Calculated properties

Compound & Symmetry & System & Functional & Result \\
\hline
Zn$_4$SSe$_2$Te & I-4 & $\mathrm{Se_{S}}$[0], supercell size: 32 atoms & r²SCAN & calculated largest spacing between adjacent energy levels near the Fermi level 1.812 eV; calculated highest occupied to lowest unoccupied eigenvalue gap 1.812 eV \\
AgZnGa & I4mm & - & r²SCAN & density of electronic states g(E) within roughly 0.4 eV on either side of the Fermi level 0.231 states/eV per atom \\
Al$_5$Co & P-3m1 & (10-10) face, 9.7-Å-thick slab & r²SCAN & workfunction 4.16 eV \\
Sn$_2$Mg$_5$SrO & Cm & - & SevenNet-l3i5 (machine-learned potential) & volume per atom 21.5 A^3/atom \\